First-principles data

CNiY in P42/mmc | r²SCAN | ρ 5.85 g cm⁻³ | decomposition energy ΔEd (compound minus competing phases) -36 meV per atom | cohesive energy (E_coh) 5.94 eV/atom | DOS at the Fermi level 0.36 per eV per atom
La6WO12 in R-3 | r²SCAN | ρ 6.59 g cm⁻³ | decomposition energy ΔEd (compound minus competing phases) -14 meV per atom | cohesive energy (E_coh) 6.96 eV/atom
Th2Tl3 in P4/m | r²SCAN | ρ 12.35 g cm⁻³ | decomposition energy ΔEd (compound minus competing phases) 33 meV per atom | cohesive energy (E_coh) 3.85 eV/atom | DOS at the Fermi level 0.66 per eV per atom
BaCl6Mg2 in P-31m | r²SCAN | ρ 2.69 g cm⁻³ | decomposition energy ΔEd (compound minus competing phases) 24 meV per atom | cohesive energy (E_coh) 3.87 eV/atom
Se3Sn2Tl in Immm | r2SCAN+rVV10 | ρ 6.99 g cm⁻³ | decomposition energy ΔEd (compound minus competing phases) 49 meV per atom | cohesive energy (E_coh) 3.33 eV/atom | DOS at the Fermi level 0.39 per eV per atom
Magnéli phase V5O9 in P-1 | r2SCAN+rVV10 | ρ 4.78 g cm⁻³ | decomposition energy ΔEd (compound minus competing phases) -1 meV per atom | cohesive energy (E_coh) 6.31 eV/atom
CrB-type CaSi | r²SCAN | ρ 2.39 g cm⁻³ | decomposition energy ΔEd (compound minus competing phases) -62 meV per atom | cohesive energy (E_coh) 3.98 eV/atom | DOS at the Fermi level 0.37 per eV per atom; vs lab value: density = 2.39 g/cm³
Ga3Ru4Ta in I4/mmm | r²SCAN | ρ 11.79 g cm⁻³ | decomposition energy ΔEd (compound minus competing phases) -9 meV per atom | cohesive energy (E_coh) 5.70 eV/atom | DOS at the Fermi level 0.46 per eV per atom
transjordanite (Ni2P) | r²SCAN | ρ 7.54 g cm⁻³ | decomposition energy ΔEd (compound minus competing phases) 33 meV per atom | cohesive energy (E_coh) 4.72 eV/atom | DOS at the Fermi level 0.64 per eV per atom; vs lab value: density = 7.33 g/cm³ (hexagonal)
Ga4Mn3Ni9 in P4/mmm | r²SCAN | ρ 8.58 g cm⁻³ | decomposition energy ΔEd (compound minus competing phases) 7 meV per atom | cohesive energy (E_coh) 4.29 eV/atom | DOS at the Fermi level 0.37 per eV per atom
AsSSc2 in R-3m | r²SCAN | ρ 4.27 g cm⁻³ | decomposition energy ΔEd (compound minus competing phases) 6 meV per atom | DOS at the Fermi level 0.37 per eV per atom
CaCuSF in P4/nmm | r²SCAN | ρ 4.29 g cm⁻³ | decomposition energy ΔEd (compound minus competing phases) 3 meV per atom | cohesive energy (E_coh) 4.73 eV/atom